Simulation summary

- freestanding Hf0.5Zr0.5O2 membrane with (100) faces and 6 cation layers, derived from the antipolar orthorhombic Pbca polymorph, alternating Hf/Zr planes, NH replacing O at a coverage of 1 per 27 Å² per side, indexed to a 10.0 × 5.2 × 5.1 Å cell: r²SCAN on r²SCAN+rVV10 geometries (remark: not checked against measurements; sensitive to the arrangement of H) absolute electrostatic potential energy difference between the vacuum regions on either side of the slab 0.00 eV
- free-standing ZrO2 slab (parent phase: polar orthorhombic Pca21, orientation: (110), cation layers: 8), polar axis [001], NH occupying surface O sites at a coverage of 1 per 37 Å² on each face: r²SCAN+rVV10 (remark: not checked against measurements; sensitive to the arrangement of H) absolute electrostatic potential energy difference between the vacuum regions on either side of the slab 0.01 eV, ionisation energy minus that of the adsorbate-free film (taken from the bulk valence band edge, mean of both sides) -0.09 eV
- a free-standing (110) film of 8 cation layers cut from cubic (fluorite, Fm-3m) CeO2, with 4 HF taken up on each face per 42 Å² cell: LDA on r²SCAN+rVV10 geometries (remark: not checked against measurements; sensitive to the arrangement of H) absolute electrostatic potential energy difference between the vacuum regions on either side of the slab 0.01 eV
- a free-standing (001) film of 6 cation layers cut from brookite (Pbca) TiO2, indexed on a 9.2 × 5.4 × 5.1 Å cell, with 2 HF taken up on each face per 50 Å² cell: r²SCAN on r²SCAN+rVV10 geometries (remark: not checked against measurements; sensitive to the arrangement of H) absolute electrostatic potential energy difference between the vacuum regions on either side of the slab 0.00 eV
- free-standing β-Ga2O3 (100) slab (C2/m phase) with 6 cation layers, indices based on a 12.2 × 3.0 × 5.8 Å unit cell, 2×1 supercell, coverage of 4 HF per 35 Å² on each side: r²SCAN on r²SCAN+rVV10 geometries (remark: not checked against measurements; some molecules are loosely bound and turn easily; sensitive to the arrangement of H) absolute electrostatic potential energy difference between the vacuum regions on either side of the slab 0.00 eV
- substrate-free HfO2 film 6 cation layers thick, cut parallel to the (010) plane of the monoclinic P21/c crystal, double-sided H2O adsorption, 2 per side per 26 Å² cell: LDA on r²SCAN+rVV10 geometries (remark: not checked against measurements; sensitive to the arrangement of H) absolute electrostatic potential energy difference between the vacuum regions on either side of the slab 0.00 eV
- freestanding corundum-type Al2O3 (α phase, R-3c) nanosheet with (01-12) faces and a thickness of 8 cation layers, hkl in the 4.8 × 4.8 × 13.0 Å cell setting, 2 HF/24 Å² adsorbed on each face: LDA on r²SCAN+rVV10 geometries (remark: not checked against measurements; sensitive to the arrangement of H) absolute electrostatic potential energy difference between the vacuum regions on either side of the slab 0.00 eV
- substrate-free SnO2 film (tetragonal rutile, P42/mnm) with (101) orientation and 6 layers of cations, 1 O replaced by NH on each surface per 27 Å² cell: r²SCAN+rVV10 (remark: not checked against measurements; sensitive to the arrangement of H) absolute electrostatic potential energy difference between the vacuum regions on either side of the slab 0.00 eV, ionisation energy minus that of the adsorbate-free film (taken from the bulk valence band edge, mean of both sides) -0.98 eV
- 6-cation-layer free-standing (10-10) slab of hexagonal wurtzite GaN (P63mc), cell: 2×1, cell area: 33 Å², NH3 uptake: 1 per face per cell: LDA on r²SCAN+rVV10 geometries (remark: not checked against measurements; sensitive to the arrangement of H) absolute electrostatic potential energy difference between the vacuum regions on either side of the slab 0.00 eV
- a free-standing (11-20) film of 10 cation layers cut from wurtzite (P63mc) ZnO, with 1 NH3 taken up on each face per 29 Å² cell: LDA on r²SCAN+rVV10 geometries (remark: not checked against measurements; sensitive to the arrangement of H) absolute electrostatic potential energy difference between the vacuum regions on either side of the slab 0.00 eV
- 10-cation-layer free-standing (11-20) slab of hexagonal wurtzite AlN (P63mc), double-sided H2O adsorption, 1 per side per 27 Å² cell: r²SCAN on r²SCAN+rVV10 geometries (remark: not checked against measurements; sensitive to the arrangement of H) absolute electrostatic potential energy difference between the vacuum regions on either side of the slab 0.00 eV